Computed values

A Zn atom (bonded to 4 O; 2.81 Å from the defect) at an O vacancy holding one H (charge +1; as H on metal; the missing O was bonded to 3 In and 1 Zn; nearest metals In at 2.0 Å, In at 2.3 Å, In at 2.5 Å, Zn at 2.6 Å and Zn at 2.6 Å) in amorphous indium zinc oxide with an atomic In:Zn ratio of 1:1 was studied in r2SCAN meta-GGA (remark: such values missed their lab check; a learned potential made the glass), where its ⁶⁷Zn C_Q equals -20.6 MHz and its quadrupole asymmetry parameter η equals 0.59.

A C atom (bonded to 2 H, O and C) of gaseous ethanol (EtOH) (one molecule in free space) was studied in r2SCAN+rVV10, where its C–H bond length equals 1.10 angstrom, its C–O bond length equals 1.43 angstrom and its d_C-C equals 1.51 angstrom.

Within PBEsol (partly with r2SCAN force constants) + T-matrix and Boltzmann transport, a magnesium substitutional on boron in BN [F-43m] (-1 charge state, 1 × 10²⁰ defects per cm³, at 300 K within the relaxation time approximation, excluding scattering by free carriers) (remark: the same calculation in r2SCAN missed its lab check on dopants that give free carriers; the defect's scattering is probably a little low) is found to have a frequency below which phonons carry 50% of the heat of 6.4 THz and a phonon mean free path at 50% cumulative thermal conductivity of 390 nm.

Within r2SCAN+rVV10, rocksalt MgO with 4 Mg replaced by Be in a supercell of 16 formula units (single quasi-random structure, (001) layer under +2% equibiaxial strain, sp. gr. P1) (remark: not checked against measurements) is found to have a CN_eff(Mg) of 5.7, a max. Mg displacement from ideal site of 0.27 angstrom and a max. O displacement from ideal site of 0.31 angstrom.

an O vacancy with added N near the interface of amorphous HfO2 on amorphous InGaZn4O7 (1.8 Å into the amorphous InGaZn4O7 from interface 1) was studied in HSE06 hybrid DFT (remark: one site in one model), where its integrated spin density in charge state +2 equals 1 Bohr magnetons, its length of the shortest bond formed by the N atom, with O, charge state +2 equals 1.336 angstrom, its net atomic charge on the N atom from IAO population analysis, charge state +2 equals -0.32 e and its largest Hirshfeld atomic magnetic moment, on N, in charge state +2 equals 0.62 Bohr magnetons.

Within ωB97M-V/SMD//B3LYP-D4, the third intermediate in the aqueous cleavage of the Si-N bond of SiF3-NHSiH3 (a cluster model of silicon nitride) by HF2⁻ with NH4⁺ (3 further explicit waters, etchant at 1 mol/L, its parts already together, associative path; at this point: adduct) is found to have a Si–N(leaving group) Wiberg bond index of 0.43, an IAO atomic charge at the Si centre of 1.99 e and a leaving-nitrogen IAO charge of -0.94 e.

Within HSE06 on r2SCAN geometries, an O atom (neighbours Zn at 1.94 Å (which has 4 O), In at 2.09 Å (5 O), Zn at 2.10 Å (4 O), In at 2.23 Å (5 O); 2.66 Å from the defect) at interstitial H (charge 0; as H on metal; nearest metals Zn at 1.8 Å, Ga at 3.1 Å, Zn at 3.2 Å, In at 3.2 Å and In at 3.3 Å) in a-InGaZnO4 (low density, 5.24 g/cc) (remark: a learned potential made the glass; this form is never the stable one in HSE06) is found to have an isotropic hyperfine interaction constant of the ¹⁷O nucleus of -17.1 MHz, a ¹⁷O hyperfine principal value (smallest in magnitude) of -8.3 MHz, a principal value of A(¹⁷O) with the second-largest magnitude of -8.6 MHz and a ¹⁷O HFC tensor principal value of greatest magnitude of -34.4 MHz.

a 3-atom Rh cluster on bare NiAl(110) (lowest flat-lying form) was studied in r2SCAN+rVV10, where its minimum Rh-Rh interatomic distance in the cluster equals 2.55 angstrom, its distance to the nearest surface Al atom equals 2.31 angstrom, its Bader charge transfer from the cluster to the support (positive when the cluster loses electrons) equals -2.98 e, its Hirshfeld net spin population N↑ − N↓ of the cluster equals 0.0 Bohr magnetons and its adhesion energy relative to the free cluster frozen in its supported geometry (positive = bound) equals 10.99 eV.

Within rev-vdW-DF2, one indium atom incorporated on the aluminum sublattice in the outermost plane of the aluminum-terminated (100) face of RuAl (remark: this method missed its lab check on pure metals) is found to have an In-on-Al defect formation energy E_f (chemical potentials: gas-phase InH3 − 3/2 H2 for In, elemental solid for Al) of -1.32 eV and an impurity segregation energy, E(this site) − E(same site type 5.8 Å deep) of -1.29 eV.

The arsenic-carbon pair (As_Si–C_O) in α-quartz SiO2 (charge 0, spin 1/2, about C1 symmetry, nucleus: O with 1 C at 1.35 Å and 1 Si at 1.64 Å, 1.35 Å from the atom with the most spin) was studied in PBEsol on HSE06 geometries, where its ¹⁷O A_iso equals -21.7 MHz, its anisotropic ¹⁷O hyperfine coupling constant b (A∥ = a + 2b) equals -21.0 MHz, its ¹⁷O quadrupolar coupling constant C_Q equals -9.12 MHz and its N↑ − N↓ in the atom's Voronoi cell equals 0.126 electrons.

Within a mean-field microkinetic model on optB88-vdW//rev-vdW-DF2 (worse than guessing on published processes), thermal ALD Ru on Ru(0001), pulse sequence Ru(C5H5)(CO)2(C2H5) → H2 (doses: 10 Pa for 2 s then 100 Pa for 10 s, with 5 s purges) (remark: this model missed its lab check; the model has no sink for the precursor's carbon, so any that stays limits growth; no growth of Ru, with solid C favoured; that may be false, as this functional puts deposition too far uphill) is found to have a net Ru deposition per ALD cycle at 200 °C of 0.00 atoms/nm² and a net Ru deposition per ALD cycle at 300 °C of 0.00 atoms/nm².

Nb in place of Ti at the 180° domain wall on (100) in tetragonal BaTiO3 (with a and b clamped to SrTiO3, charge +1, defect at (0.5, 0.5, 0.5) of the non-polar parent's cell, one defect per 65 Å² of wall, wall moving held flat) was studied in r2SCAN+rVV10 (remark: not checked against measurements), where its activation energy for motion of an equal area of pristine domain wall equals 0.296 eV.

The reaction HexSH → C6H13S* + H* (by S-H scission; HexSH = hexanethiol) on bare W(110) (1.13 nm² cell, gas at 10 Pa) was studied in transition-state theory on rev-vdW-DF2//r2SCAN+rVV10 (remark: this method missed its lab check on sticking probabilities; an upper limit; no saddle was found), where its log10 of the reactive sticking probability at 250 °C equals 0.0.

the gas-phase reaction e + BH2(CF3) → BH(CF3) + H⁺ + 2e was studied in ωB97M-V//ωB97X-D3(BJ) (remark: not checked against measurements), where its thermochemical threshold at 0 K equals 18.06 eV.

The reaction B-O + H2O → B-OH + H-O of one molecule with one B-O bond in borophosphosilicate glass with three B and two P to 14 Si (modelled as Si28B6P4O75) (at one 1.37 Å bond picked for a low transition state, with the attacked B bonded to 3 O, and the leaving O to 1 B and 1 Si at an angle of 123° to the bond) was studied in r2SCAN+rVV10 (remark: barely checked against measurements; the glass is a bond-switching model; probably about 0.2 eV too low, to judge by coupled cluster on molecules), where its transition-state energy relative to the gas-phase molecule and pristine glass equals 0.41 eV and its E_a (from the molecule's lowest state next to the bond) equals 1.14 eV.

Within rev-vdW-DF2, OH* on O-precovered Ir(111), 7.8 O nm⁻² (slab area 1.03 × 10⁻¹⁴ cm² per cell) is found to have a sum of net atomic Bader charges over the adsorbate of -0.36 e, a change in work function due to adsorption of 0.06 eV and a highest adsorbate normal-mode frequency (harmonic approximation) of 3588 cm⁻¹.